{"formula": "Zr2Sn3S4Se6", "sg": "P3m1", "xc": "HSE06+D3(BJ)", "calculated minimum vertical band gap [eV]": 1.455, "directional harmonic mean hole mass ⟨1/mh*⟩⁻¹ [m₀]": 0.294}
{"formula": "alpha-N", "sg": "#205", "xc": "PBEsol+D3(BJ)", "remark": "doubtful: the result may have an error that comes from the set-up or the analysis", "lowest zone-center optical phonon frequency (negative if imaginary) [cm^-1]": -42.23}